Compound & Space group & System & Method & Remark & Result \\
\hline
Co$_{8}$Au & I4/mmm, no. 139 & - & DFT (PBEsol) & - & mean atomic volume 11.2 Å^3/atom \\
CaY$_{2}$O$_{4}$ & Fd$\bar{3}$m, no. 227 & vanadium dopant on an yttrium site, 1 in 16 & HSE06+SOC & - & computed energy gap between occupied and unoccupied states 3.362 eV; net spin magnetization integrated over the cell 1.999 μ_B; largest local spin magnetic moment μ$_{spin}$ 1.849 μ_B; max. abs. orbital moment on a single atom 0.081 μ_B \\
Rh$_{2}$NiGe & Fm$\bar{3}$m, no. 225 & - & vdW-DF-C09 & doubtful: it includes the strain energy of another functional's geometry & ΔH$_{f}$ -0.25 eV per atom \\
ScTa4Fe5 & P4/mmm & (110) surface, 6.4 Å film & HISS & - & computed VBM–CBM gap 0.00 eV \\
Hf$_{2}$ZrS$_{4}$Se$_{2}$ & - & $\mathrm{Nb_{Zr}}$ in a sheet, 1 in 4 & HISS & - & computed energy gap between occupied and unoccupied states 1.664 eV; net spin magnetization integrated over the cell 1 μ_B; largest local spin magnetic moment μ$_{spin}$ 0.689 μ_B \\
Ca5Bi3O12 & P-62m & neutral Bi interstitial, 40-atom cell & hybrid DFT (HSE06) & - & electronic density of states near the Fermi level (within about 0.4 eV) 0.141 states/eV per atom \\
Ru$_{7}$Co(11$\bar{2}$0) & P$\bar{6}$m2, no. 187 & 4.0 Å film & DFT-LDA & - & net spin moment 0.20 μB per atom \\
VRu & - & (110)-cut slab, about 8 Å thick, with Cu for the outermost Ru & DFT-LDA & - & net spin moment 0.53 μB per atom \\